compound, symmetry, system, functional, volume [Å³/atom]
Cd2SSe, P-4m2, -, DFT (PBEsol), 26
MgSnBr6, R-3, -3% biaxial strain in the (0001) plane, HSE06 hybrid DFT, 28
Ga₂AlN₃, P6₃mc, -, r2SCAN meta-GGA, 11
Zr₂Ag₃Ge, Pmm2, -, DFT (PBEsol), 18